Simulation summary

MgAg3 [Pm-3m], on the lattice of MgPd3 by DFT (PBE) -> K_0 151 GPa
C5 Cr2 Ta2 Ti1 [I4/mmm] by SevenNet-l3i5 (machine-learned potential) -> K_0 265 GPa